DFT results

## otherwise clean Si0.5Ge0.5(001)-(2×1) strained to the Si lattice constant (−2.0%), reaction CH2* → CH* + H* (decomposition of an adsorbed fragment; the group's H moves to a surface Si atom that is two bonds from its site) bridging the two atoms of one dimer (Si and Si), 2.36 nm² slab cell
transition-state theory on HSE06-D3(BJ)//r2SCAN+rVV10 results
remark: r2SCAN+rVV10 missed its lab check on barriers; one random arrangement of the alloy
decadic logarithm of the kinetic constant for passing over the barrier, k in s⁻¹, at 400 °C: -3.1
decadic logarithm of the kinetic constant for passing over the barrier, k in s⁻¹, at 600 °C: 0.7
decadic logarithm of the kinetic constant for passing over the barrier, k in s⁻¹, at 800 °C: 3.0
decadic logarithm of the kinetic constant for passing over the barrier, k in s⁻¹, at 1000 °C: 4.7

## dimerized silicon (100)-(2×1) with one Si–H bond per dimer atom, reaction Si-H* + SiH2(NMe2)2 → Si-SiH2(NMe2)* + HNMe2 (ligand exchange on a hydrogen-ended surface), periodic cell with a 1.18 nm² cross section
transition-state theory on r2SCAN+rVV10 results
remark: not checked against measurements; a higher saddle may lie on the way
lg(k/s⁻¹) for passage over the barrier from the adsorbed state at 100 °C: -3.1
lg(k/s⁻¹) for passage over the barrier from the adsorbed state at 200 °C: 0.2
lg(k/s⁻¹) for passage over the barrier from the adsorbed state at 300 °C: 2.2
lg(k/s⁻¹) for passage over the barrier from the adsorbed state at 400 °C: 3.7

## low-cristobalite SiO2(101) carrying 4.9 single (Q³) SiOH groups per 100 Å², reaction Ta-O-H* + AlMe3 → Ta-O-AlMe2* + CH4 (next cycle's ligand exchange; following O-H* + TaCl5 → O-TaCl4* + HCl and then O-TaCl4* + H2O → O-TaCl3(OH)* + HCl and then O-TaCl3(OH)* + H2O → O-TaCl2(OH)2* + HCl and then O-TaCl2(OH)2* + H2O → O-TaCl(OH)3* + HCl and then O-TaCl(OH)3* + H2O → O-Ta(OH)4* + HCl; the grafted Ta is bonded to one O and one OH of the surface), periodic cell with a 1.63 nm² cross section
transition-state theory on HSE06-D3(BJ)//r2SCAN+rVV10 results
remark: r2SCAN+rVV10 missed its lab check on barriers
lg(k/s⁻¹) for passage over the barrier from the adsorbed state at 100 °C: 4.3
lg(k/s⁻¹) for passage over the barrier from the adsorbed state at 200 °C: 6.4
lg(k/s⁻¹) for passage over the barrier from the adsorbed state at 300 °C: 7.7
lg(k/s⁻¹) for passage over the barrier from the adsorbed state at 400 °C: 8.6

## Ge(100)-(2×1) surface with one OH and one H per dimer (all OH on the same side of the dimer row), etch step (*Ge)2(*GeH)Ge(OH) + HF(g) + HF(g) → (*Ge)2GeF(OH) + *GeH2 + HF(g) (HF breaking the Ge-Ge dimer bond, with a second HF as the proton's relay), reacting Ge with initial Ge–O 1.80 Å and Ge–Ge 2.44, 2.45, 2.51 Å, 2.51 Å bond cleaved, 1.28 nm² supercell
transition-state theory on HSE06-D3(BJ)//r2SCAN+rVV10 results
remark: r2SCAN+rVV10 missed its lab check on barriers; the relay never takes the proton
log10 of the rate constant in s⁻¹ for passage from the adsorbed state through the TS at 25 °C: -16.4
log10 of the rate constant in s⁻¹ for passage from the adsorbed state through the TS at 250 °C: -3.4
log10 of the rate constant in s⁻¹ for passage from the adsorbed state through the TS at 600 °C: 3.6

## β-Si3N4(10-10) with 4.5 NH2 and 4.5 NH per nm², etch step (*N)Si(OH)3 + H2O(g) + H2O(g) → *NH + H2O(g) + Si(OH)4(g) (H2O breaking the last Si-N back bond, with a second H2O as the proton's relay; once the site has reacted with 2 H2O; the site also has a dative bond to *NH2), 1.32 nm² cell
transition-state theory on rev-vdW-DF2//r2SCAN+rVV10 results
remark: r2SCAN+rVV10 missed its lab check on barriers; a barrierless path may exist; a higher saddle may lie on the way; a lower path may exist
log10 of the rate constant in s⁻¹ for passage from the adsorbed state through the TS at 25 °C: -4.1
log10 of the rate constant in s⁻¹ for passage from the adsorbed state through the TS at 250 °C: 3.0
log10 of the rate constant in s⁻¹ for passage from the adsorbed state through the TS at 600 °C: 6.7

## bare GaN(10-10), reaction NH3(g) → NH2* + H* (dissociative adsorption; NH2 goes to the Sc atom and H to the N atom) at two bonded surface atoms (bare Sc and bare N), 1.32 nm² slab cell
transition-state theory on ωB97M-V//r2SCAN+rVV10 results
remark: r2SCAN+rVV10 missed its lab check on barriers
common logarithm of the rate constant in s⁻¹ for the adsorbed reactant to cross the barrier at 700 °C: 9.5
common logarithm of the rate constant in s⁻¹ for the adsorbed reactant to cross the barrier at 900 °C: 10.1
common logarithm of the rate constant in s⁻¹ for the adsorbed reactant to cross the barrier at 1100 °C: 10.6

## GaF3(01-12) slab with one more GaF3 unit, ligand transfer F* + Hhfac → hfac* + HF, which hands hfac to the added Ga atom (originally bonded to 6 F), lateral cell area of 2.01 nm²
transition-state theory on ωB97M-V//r2SCAN+rVV10 results
remark: r2SCAN+rVV10 missed its lab check on barriers; a bond has opened before the start, over an unknown barrier; a lower path may exist; a surface atom is also pulled from its site; the barrier may be largely the molecule's release from another site
lg(k/s⁻¹) at 150 °C, reactant already adsorbed: 4.6
lg(k/s⁻¹) at 250 °C, reactant already adsorbed: 6.4
lg(k/s⁻¹) at 350 °C, reactant already adsorbed: 7.6

## bare InAs(110), reaction H2S → SH* + H* (dissociative adsorption), 1.57 nm² cell
transition-state theory on ωB97M-V//r2SCAN+rVV10 results
remark: r2SCAN+rVV10 missed its lab check on barriers
common logarithm of the rate constant in s⁻¹ for the adsorbed reactant to cross the barrier at 300 °C: 4.3
common logarithm of the rate constant in s⁻¹ for the adsorbed reactant to cross the barrier at 400 °C: 5.5

## otherwise clean InSb(110), reaction CH3* + H* → CH4(g) (recombinative desorption) at two top atoms that face each other across a trough (In-CH3 and Sb-H), 1.80 nm² cell
transition-state theory on RPBE//r2SCAN+rVV10 results
remark: r2SCAN+rVV10 missed its lab check on barriers
decadic logarithm of the kinetic constant for passing over the barrier, k in s⁻¹, at 300 °C: 4.3
decadic logarithm of the kinetic constant for passing over the barrier, k in s⁻¹, at 400 °C: 5.4
decadic logarithm of the kinetic constant for passing over the barrier, k in s⁻¹, at 500 °C: 6.3

## hydroxylated monoclinic HfO2(-111) surface bearing 2.3 terminal OH and 2.3 bridging OH per nm², reaction OH* + H2O2 → OOH* + H2O (surface group's replacement), periodic cell with a 1.31 nm² cross section
transition-state theory on RPBE//r2SCAN+rVV10 results
remark: not checked against measurements; the barrier may be largely the molecule's release from another site; the products lie above the transition state; the reference surface relaxed to a lower form; the surface rearranged as it relaxed
lg(k/s⁻¹) for passage over the barrier from the adsorbed state at 100 °C: 9.2
lg(k/s⁻¹) for passage over the barrier from the adsorbed state at 200 °C: 10.0
lg(k/s⁻¹) for passage over the barrier from the adsorbed state at 300 °C: 10.5
lg(k/s⁻¹) for passage over the barrier from the adsorbed state at 400 °C: 10.8

## clean InP(111)A-2×2, reaction Ga(C2H5)3(g) → Ga(C2H5)2* + C2H5* (dissociative adsorption; Ga(C2H5)2 goes to the P atom and C2H5 to the In atom) at two bonded surface atoms (bare In and bare P), 1.80 nm² cell
transition-state theory on r2SCAN+rVV10 results
remark: this method missed its lab check on barriers
common logarithm of the rate constant in s⁻¹ for the adsorbed reactant to cross the barrier at 400 °C: 11.0
common logarithm of the rate constant in s⁻¹ for the adsorbed reactant to cross the barrier at 550 °C: 11.2
common logarithm of the rate constant in s⁻¹ for the adsorbed reactant to cross the barrier at 700 °C: 11.3

## adsorbate-free Pt(111), reaction Me* + H* → CH4 (ligand's removal by adsorbed hydrogen; following CH4 → Me* + H*), 1.07 nm² slab cell
transition-state theory on RPBE//r2SCAN+rVV10 results
remark: not checked against measurements; its electronic state is in doubt
decadic logarithm of the kinetic constant for passing over the barrier, k in s⁻¹, at 100 °C: 2.4
decadic logarithm of the kinetic constant for passing over the barrier, k in s⁻¹, at 200 °C: 4.7
decadic logarithm of the kinetic constant for passing over the barrier, k in s⁻¹, at 300 °C: 6.2
decadic logarithm of the kinetic constant for passing over the barrier, k in s⁻¹, at 400 °C: 7.3

## hydroxylated anatase TiO2(001), with 4.7 terminal OH per nm², reaction O-Ti(OiPr)3* → O-TiH(OiPr)2* + Me2C=O (β-hydride elimination; following O-H* + Ti(OiPr)4 → O-Ti(OiPr)3* + iPrOH; the grafted Ti is bonded to one O and one OH of the surface), 1.28 nm² cell
transition-state theory on RPBE//r2SCAN+rVV10 results
remark: not checked against measurements; the saddle may be that of another motion
decadic logarithm of the kinetic constant for passing over the barrier, k in s⁻¹, at 100 °C: -17.7
decadic logarithm of the kinetic constant for passing over the barrier, k in s⁻¹, at 200 °C: -11.2
decadic logarithm of the kinetic constant for passing over the barrier, k in s⁻¹, at 300 °C: -6.9
decadic logarithm of the kinetic constant for passing over the barrier, k in s⁻¹, at 400 °C: -3.9

## bare (1-102)-oriented α-Al2O3 surface, etch step *OH + *OH → *O + H2O(g) (H2O forming from OH and a neighbouring OH; once the site has reacted with 2 HF), periodic slab with a lateral area of 1.22 nm²
transition-state theory on rev-vdW-DF2//r2SCAN+rVV10 results
remark: not checked against measurements; the initial surface may have a lower form; the products lie above the transition state
lg(k/s⁻¹) for surmounting the energy barrier at 25 °C: -11.0
lg(k/s⁻¹) for surmounting the energy barrier at 250 °C: -0.4
lg(k/s⁻¹) for surmounting the energy barrier at 600 °C: 5.3

## GaSb (110) surface, otherwise clean, reaction SH* → S* + H* (decomposition of an adsorbed fragment; the group's H moves to a surface Sb atom that is three or more bonds from its site, and its S atom bonds to a surface Sb atom that is bonded to its site) at two bonded surface atoms (Ga-SH and Sb-H), 1.58 nm² slab cell
transition-state theory on HSE06-D3(BJ)//r2SCAN+rVV10 results
remark: r2SCAN+rVV10 missed its lab check on barriers
decadic logarithm of the kinetic constant for passing over the barrier, k in s⁻¹, at 400 °C: -2.1
decadic logarithm of the kinetic constant for passing over the barrier, k in s⁻¹, at 550 °C: 0.6
decadic logarithm of the kinetic constant for passing over the barrier, k in s⁻¹, at 700 °C: 2.4

## H-covered InN(000-1), reaction AlCl3(g) + H* → AlCl2* + HCl(g) (exchange with a surface group; the molecule's Cl atom bonds to the surface group's H atom, and the rest of the molecule stays on the surface) at a surface N atom, H on three top atoms in four, 1.30 nm² cell
transition-state theory on RPBE//r2SCAN+rVV10 results
remark: not checked against measurements
common logarithm of the rate constant in s⁻¹ for the adsorbed reactant to cross the barrier at 400 °C: -4.9
common logarithm of the rate constant in s⁻¹ for the adsorbed reactant to cross the barrier at 550 °C: -1.4
common logarithm of the rate constant in s⁻¹ for the adsorbed reactant to cross the barrier at 700 °C: 1.1